{"compound": "gaseous Al(dmap)I2", "system": "10 Pa in 100 Pa of N2, dmap: 1-dimethylamino-2-propoxide", "method": "unimolecular rate theory on PBE0-D3(BJ)", "remark": "the same calculation in ωB97M-V missed its lab check on main-group rates", "log₁₀ of the overall single-step unimolecular decomposition rate (s⁻¹) at 100 °C": -22.2, "log₁₀ of the overall single-step unimolecular decomposition rate (s⁻¹) at 200 °C": -14.1, "log₁₀ of the overall single-step unimolecular decomposition rate (s⁻¹) at 300 °C": -8.4, "log₁₀ of the overall single-step unimolecular decomposition rate (s⁻¹) at 400 °C": -4.2, "temperature for a total one-step unimolecular decomposition rate of 0.01 s⁻¹ [°C]": 470}
{"compound": "gaseous Al(CH3CH(CH3)O)(N(CH3)2)2", "system": "10 Pa in 100 Pa of N2", "method": "unimolecular rate theory on ωB97M(2)//PBE0-D3(BJ)", "remark": "the same calculation in ωB97M-V missed its lab check on main-group rates", "log₁₀ of the overall single-step unimolecular decomposition rate (s⁻¹) at 100 °C": -8.8, "log₁₀ of the overall single-step unimolecular decomposition rate (s⁻¹) at 200 °C": -4.1, "log₁₀ of the overall single-step unimolecular decomposition rate (s⁻¹) at 300 °C": -1.0, "log₁₀ of the overall single-step unimolecular decomposition rate (s⁻¹) at 400 °C": 1.2, "temperature for a total one-step unimolecular decomposition rate of 0.01 s⁻¹ [°C]": 265}
{"compound": "gaseous BH2OH", "system": "10 Pa in 100 Pa of N2", "method": "unimolecular rate theory on PBE0-D3(BJ)", "remark": "the same calculation in ωB97M-V missed its lab check on main-group rates", "log₁₀ of the overall single-step unimolecular decomposition rate (s⁻¹) at 100 °C": -19.9, "log₁₀ of the overall single-step unimolecular decomposition rate (s⁻¹) at 200 °C": -13.3, "log₁₀ of the overall single-step unimolecular decomposition rate (s⁻¹) at 300 °C": -9.0, "log₁₀ of the overall single-step unimolecular decomposition rate (s⁻¹) at 400 °C": -6.0, "temperature for a total one-step unimolecular decomposition rate of 0.01 s⁻¹ [°C]": 605}
{"compound": "gaseous Al(dmap)(CH3)2", "system": "10 Pa in 100 Pa of N2, dmap: 1-dimethylamino-2-propoxide", "method": "unimolecular rate theory on ωB97M(2)//PBE0-D3(BJ)", "remark": "the same calculation in ωB97M-V missed its lab check on main-group rates", "log₁₀ of the overall single-step unimolecular decomposition rate (s⁻¹) at 100 °C": -22.5, "log₁₀ of the overall single-step unimolecular decomposition rate (s⁻¹) at 200 °C": -15.0, "log₁₀ of the overall single-step unimolecular decomposition rate (s⁻¹) at 300 °C": -10.0, "log₁₀ of the overall single-step unimolecular decomposition rate (s⁻¹) at 400 °C": -6.2, "temperature for a total one-step unimolecular decomposition rate of 0.01 s⁻¹ [°C]": 535}
{"compound": "gaseous Ti(CH3CH(CH3)O)4", "system": "10 Pa in 100 Pa of N2", "method": "unimolecular rate theory on PBE0-D3(BJ)", "remark": "the same calculation in ωB97M-V missed its lab check on main-group rates", "log₁₀ of the overall single-step unimolecular decomposition rate (s⁻¹) at 100 °C": -14.4, "log₁₀ of the overall single-step unimolecular decomposition rate (s⁻¹) at 200 °C": -8.4, "log₁₀ of the overall single-step unimolecular decomposition rate (s⁻¹) at 300 °C": -4.5, "log₁₀ of the overall single-step unimolecular decomposition rate (s⁻¹) at 400 °C": -1.8, "temperature for a total one-step unimolecular decomposition rate of 0.01 s⁻¹ [°C]": 390}
{"compound": "gaseous Al(C2H5)2(dmap)", "system": "10 Pa in 100 Pa of N2, dmap: 1-dimethylamino-2-propoxide", "method": "unimolecular rate theory on ωB97M-V//PBE0-D3(BJ)", "remark": "this method missed its lab check on main-group rates", "log₁₀ of the overall single-step unimolecular decomposition rate (s⁻¹) at 100 °C": -16.1, "log₁₀ of the overall single-step unimolecular decomposition rate (s⁻¹) at 200 °C": -9.9, "log₁₀ of the overall single-step unimolecular decomposition rate (s⁻¹) at 300 °C": -5.9, "log₁₀ of the overall single-step unimolecular decomposition rate (s⁻¹) at 400 °C": -3.1, "temperature for a total one-step unimolecular decomposition rate of 0.01 s⁻¹ [°C]": 445}
{"compound": "gaseous CH2F2", "system": "10 Pa in 100 Pa of N2", "method": "unimolecular rate theory on CCSD(T)//PBE0-D3(BJ)", "remark": "the same calculation in ωB97M-V missed its lab check on main-group rates", "log₁₀ of the overall single-step unimolecular decomposition rate (s⁻¹) at 100 °C": -33.1, "log₁₀ of the overall single-step unimolecular decomposition rate (s⁻¹) at 200 °C": -23.4, "log₁₀ of the overall single-step unimolecular decomposition rate (s⁻¹) at 300 °C": -17.2, "log₁₀ of the overall single-step unimolecular decomposition rate (s⁻¹) at 400 °C": -12.8}
{"compound": "gaseous SiH3F", "system": "10 Pa in 100 Pa of N2", "method": "unimolecular rate theory on ωB97M(2)//PBE0-D3(BJ)", "remark": "the same calculation in ωB97M-V missed its lab check on main-group rates", "log₁₀ of the overall single-step unimolecular decomposition rate (s⁻¹) at 100 °C": -27.4, "log₁₀ of the overall single-step unimolecular decomposition rate (s⁻¹) at 200 °C": -18.9, "log₁₀ of the overall single-step unimolecular decomposition rate (s⁻¹) at 300 °C": -13.4, "log₁₀ of the overall single-step unimolecular decomposition rate (s⁻¹) at 400 °C": -9.6, "temperature for a total one-step unimolecular decomposition rate of 0.01 s⁻¹ [°C]": 780}
{"compound": "gaseous RhO2", "system": "10 Pa in 100 Pa of N2", "method": "unimolecular rate theory on CCSD(T)//PBE0-D3(BJ)", "remark": "the same calculation in ωB97M-V missed its lab check on main-group rates; a large T1 diagnostic; the program warned about an electronic state", "log₁₀ of the overall single-step unimolecular decomposition rate (s⁻¹) at 100 °C": -46.4, "log₁₀ of the overall single-step unimolecular decomposition rate (s⁻¹) at 200 °C": -34.6, "log₁₀ of the overall single-step unimolecular decomposition rate (s⁻¹) at 300 °C": -27.0, "log₁₀ of the overall single-step unimolecular decomposition rate (s⁻¹) at 400 °C": -21.6}
{"compound": "gaseous Rh(CH2CHCH2)3", "system": "10 Pa in 100 Pa of N2", "method": "unimolecular rate theory on PBE0-D3(BJ)", "remark": "the same calculation in ωB97M-V missed its lab check on main-group rates; faster routes may be missing", "log₁₀ of the overall single-step unimolecular decomposition rate (s⁻¹) at 100 °C": -8.3, "log₁₀ of the overall single-step unimolecular decomposition rate (s⁻¹) at 200 °C": -2.3, "log₁₀ of the overall single-step unimolecular decomposition rate (s⁻¹) at 300 °C": 1.6, "log₁₀ of the overall single-step unimolecular decomposition rate (s⁻¹) at 400 °C": 4.2, "temperature for a total one-step unimolecular decomposition rate of 0.01 s⁻¹ [°C]": 205}
{"compound": "gaseous Al(C2H5)2Br", "system": "10 Pa in 100 Pa of N2", "method": "unimolecular rate theory on PBE0-D3(BJ)", "remark": "the same calculation in ωB97M-V missed its lab check on main-group rates", "log₁₀ of the overall single-step unimolecular decomposition rate (s⁻¹) at 100 °C": -6.1, "log₁₀ of the overall single-step unimolecular decomposition rate (s⁻¹) at 200 °C": -2.0, "log₁₀ of the overall single-step unimolecular decomposition rate (s⁻¹) at 300 °C": 0.6, "log₁₀ of the overall single-step unimolecular decomposition rate (s⁻¹) at 400 °C": 2.5, "temperature for a total one-step unimolecular decomposition rate of 0.01 s⁻¹ [°C]": 200}
{"compound": "gaseous Al(C2H5)2(CH3)", "system": "10 Pa in 100 Pa of N2", "method": "unimolecular rate theory on ωB97M-V//PBE0-D3(BJ)", "remark": "this method missed its lab check on main-group rates", "log₁₀ of the overall single-step unimolecular decomposition rate (s⁻¹) at 100 °C": -5.9, "log₁₀ of the overall single-step unimolecular decomposition rate (s⁻¹) at 200 °C": -1.9, "log₁₀ of the overall single-step unimolecular decomposition rate (s⁻¹) at 300 °C": 0.6, "log₁₀ of the overall single-step unimolecular decomposition rate (s⁻¹) at 400 °C": 2.5, "temperature for a total one-step unimolecular decomposition rate of 0.01 s⁻¹ [°C]": 200}
{"compound": "gaseous BHF2", "system": "10 Pa in 100 Pa of N2", "method": "unimolecular rate theory on PBE0-D3(BJ)", "remark": "the same calculation in ωB97M-V missed its lab check on main-group rates", "log₁₀ of the overall single-step unimolecular decomposition rate (s⁻¹) at 100 °C": -46.6, "log₁₀ of the overall single-step unimolecular decomposition rate (s⁻¹) at 200 °C": -34.3, "log₁₀ of the overall single-step unimolecular decomposition rate (s⁻¹) at 300 °C": -26.2, "log₁₀ of the overall single-step unimolecular decomposition rate (s⁻¹) at 400 °C": -20.6}
{"compound": "gaseous AlH2(acac)", "system": "10 Pa in 100 Pa of N2, acac: acetylacetonate", "method": "unimolecular rate theory on r2SCAN-D4//PBE0-D3(BJ)", "remark": "the same calculation in ωB97M-V missed its lab check on main-group rates", "log₁₀ of the overall single-step unimolecular decomposition rate (s⁻¹) at 100 °C": -13.1, "log₁₀ of the overall single-step unimolecular decomposition rate (s⁻¹) at 200 °C": -7.6, "log₁₀ of the overall single-step unimolecular decomposition rate (s⁻¹) at 300 °C": -4.0, "log₁₀ of the overall single-step unimolecular decomposition rate (s⁻¹) at 400 °C": -1.5, "temperature for a total one-step unimolecular decomposition rate of 0.01 s⁻¹ [°C]": 375}
{"compound": "gaseous Al(C2H5)Cl2", "system": "10 Pa in 100 Pa of N2", "method": "unimolecular rate theory on r2SCAN-D4//PBE0-D3(BJ)", "remark": "the same calculation in ωB97M-V missed its lab check on main-group rates", "log₁₀ of the overall single-step unimolecular decomposition rate (s⁻¹) at 100 °C": -7.4, "log₁₀ of the overall single-step unimolecular decomposition rate (s⁻¹) at 200 °C": -3.1, "log₁₀ of the overall single-step unimolecular decomposition rate (s⁻¹) at 300 °C": -0.4, "log₁₀ of the overall single-step unimolecular decomposition rate (s⁻¹) at 400 °C": 1.6, "temperature for a total one-step unimolecular decomposition rate of 0.01 s⁻¹ [°C]": 235}
{"compound": "gaseous Al(CH2CHCH2)I2", "system": "10 Pa in 100 Pa of N2", "method": "unimolecular rate theory on r2SCAN-D4//PBE0-D3(BJ)", "remark": "the same calculation in ωB97M-V missed its lab check on main-group rates", "log₁₀ of the overall single-step unimolecular decomposition rate (s⁻¹) at 100 °C": -11.5, "log₁₀ of the overall single-step unimolecular decomposition rate (s⁻¹) at 200 °C": -6.2, "log₁₀ of the overall single-step unimolecular decomposition rate (s⁻¹) at 300 °C": -2.5, "log₁₀ of the overall single-step unimolecular decomposition rate (s⁻¹) at 400 °C": 0.2, "temperature for a total one-step unimolecular decomposition rate of 0.01 s⁻¹ [°C]": 315}